{"compound": "LaPb2Pt", "space_group": "P4/nmm", "method": "MN15-L", "DOS within ~0.2 eV of EF [states/eV per atom]": 0.381}
{"compound": "GaLaO6Pt", "space_group": "P312", "method": "r²SCAN", "DOS within ~0.2 eV of EF [states/eV per atom]": 0.884}
{"compound": "MoPt3", "space_group": "Pm-3m", "method": "HSE", "DOS within ~0.2 eV of EF [states/eV per atom]": 0.556, "spin polarization near the Fermi level [%]": 72.33, "largest single-site spin moment (m_max) [μ_B]": 1.892}
{"compound": "AlZr4In5", "space_group": "P4/mmm", "method": "HSEsol", "DOS within ~0.2 eV of EF [states/eV per atom]": 0.425}
{"compound": "Al5Cu", "space_group": "P-3m1", "method": "WC", "DOS within ~0.2 eV of EF [states/eV per atom]": 0.409}
{"compound": "BiCu3Te4", "space_group": "P-43m", "method": "SCAN", "DOS within ~0.2 eV of EF [states/eV per atom]": 0.562}
{"compound": "Y2Co4In3", "space_group": "P-3m1", "method": "GGA-PBEsol", "DOS within ~0.2 eV of EF [states/eV per atom]": 0.426, "spin polarization near the Fermi level [%]": 43.84, "largest single-site spin moment (m_max) [μ_B]": 1.065}
{"compound": "AgLaNSn", "space_group": "Cmcm", "method": "OFR2", "DOS within ~0.2 eV of EF [states/eV per atom]": 0.475}
{"compound": "Co3Pd5", "space_group": "P4/mmm", "system": "+3% biaxial strain in the (001) plane", "method": "TM", "DOS within ~0.2 eV of EF [states/eV per atom]": 0.948, "spin polarization near the Fermi level [%]": -71.55, "largest single-site spin moment (m_max) [μ_B]": 2.064}
{"compound": "CrMn3Ni2", "space_group": "Amm2", "system": "at 8 GPa", "method": "GGA-PBEsol", "DOS within ~0.2 eV of EF [states/eV per atom]": 1.281}
{"compound": "Cl2K", "space_group": "Fm-3m", "method": "DFT-LDA", "DOS within ~0.2 eV of EF [states/eV per atom]": 2.352, "average Fermi velocity [10⁵ m/s]": 1.795}
{"compound": "AsAuSr", "space_group": "P-6m2", "system": "at 0.5 GPa", "method": "r²SCAN", "DOS within ~0.2 eV of EF [states/eV per atom]": 0.055}